Crystal  Theory  Remark  Activation energy relative to the separately adsorbed reactants [eV]
CH₂C(O)CHC(CH)O* + O* -> CH₂C(O)CHC(C)O* + OH* on Ru (0001)  RPBE//rev-vdW-DF2  -  1.48
the reaction CCHCHCHCHCC* + O* → CCCHCHCHCC* + OH* on Mo(110)  rev-vdW-DF2  this method missed its lab check  2.00